Simulation summary

1. Li$_{2}$YScSeS$_{3}$ [Pm, no. 6]: HSE06 (remark: doubtful: it includes the strain energy of another functional's geometry) energy of mixing from Li2YScSe4 and Li2YScS4 in the P2/m structure 1.863 meV/atom